First-principles data

Task: estimate the GGA-PBEsol result for Ni12Co5Fe (Cmmm, No. 65).
Answer: formation energy 0.0 eV/atom

Q: What does GGA-PBEsol give for In substituting for Zn in AuCu4Zn4 (I4/mmm) (1 in 12) (remark: doubtful)?
A: The substitution energy is 0.6 eV.

Q: What does PET-OMAD-S (machine-learned potential) give for MgZnSi2Sb2As2 (C2)?
A: The shear modulus (Hill average) is 24.77 GPa, the Young's modulus (Hill average) is 64.73 GPa, the highest zone-centre vibration of the computed cell is 358.0 cm⁻¹, the energy of mixing from MgSiSbAs and ZnSiSbAs in the I212121 structure is 11.72 meV/atom, the Poisson's ratio (Hill average) is 0.307 and the longitudinal speed of sound in a polycrystal is 4.479 km/s.

Q: What does LDA give for Ge on the Se site (Ge_Se) (site 2 of 2) in niobium diselenide (NbSe2) (P63/mmc, No. 194) (1 in 32)?
A: The density of states within about 0.4 eV of the Fermi level is 0.627 states/eV per atom.

Task: estimate the r2SCAN+D3(BJ) result for a neutral Se-site vacancy (V_Se) (next to 2 Hf and 1 Te) in HfTeSe4 (C2/m, No. 12) (36-atom cell, from the pure elements).
Answer: formation energy 1.8 eV

Task: estimate the PET-OMat-S (machine-learned potential) result for Nb5Te (Cmmm, No. 65).
Answer: lowest optical phonon at the zone centre (negative if imaginary) 54.41 cm⁻¹

Q: What does r2SCAN+D3(BJ)-ATM give for Li substituting for Sn in Cd2SnO4 (Pbam) (1 in 4)?
A: The net spin moment of the cell is 3 μB and the largest spin moment on one atom is 0.409 μB.

Q: What does LDA give for a neutral Zn-site vacancy (V_Zn) (site 3 of 4) in Zn8Mg3Ca (Cm, No. 8) (36-atom cell, from the pure elements) (remark: doubtful: it includes the strain energy of another functional's geometry)?
A: The formation energy is 0.8 eV.

Task: estimate the GGA-PBEsol result for the (0 0 1) face of rubidium permanganate (RbMnO4) (Pnma, No. 62) (11.4 Å film).
Answer: electron affinity 5.3 eV

Q: What does r2SCAN+rVV10 give for Sb on the Ni site (Sb_Ni) (site 1 of 2) in cesium nickel fluoride (CsNiF3) (R3m, No. 160) (1 in 6) (remark: doubtful: it includes the strain energy of another functional's geometry)?
A: The substitution energy is 2.4 eV.

Task: estimate the MS1 result for the (10-10) face of ScKSe2 (P-3m1, No. 164) (13.6 Å film).
Answer: ionization energy 5.1 eV

Task: estimate the HSE result for vanadium on the Hf site (site 1 of 4) in NbHf4TiC6 (P3m1, No. 156) (1 in 16).
Answer: substitution energy 1.7 eV